The (11-20) surface plane of WC-type niobium nitride (slab thickness = 7.3 Å) was studied in r²SCAN, where its work function Φ equals 4.1 eV. In experiments on NbN (phase not stated), the work function is 3.92 eV.

Within r²SCAN, V2TiHfO8 in Pm is found to have a D(E) averaged from about 0.4 eV below to about 0.4 eV above E_F of 0.124 states/eV per atom, a spin polarisation near the Fermi level of 99.41 % and a maximum local spin moment of 1.070 μ_B.